Pb at the Al position (Pb_Al) in AlIn₂PSb₂ (I4̄m2, #119) (1 in 5) was studied in hybrid DFT (HSE06) (remark: doubtful: it includes the strain energy of another functional's geometry), where its substitution energy equals 1.6 eV.
Within PET-OMat-S (machine-learned potential), the (100) face of KAuO₂ (potassium aurate) (Cmcm, #63) (6.5 Å film) is found to have a surface energy of 0.2 J/m2.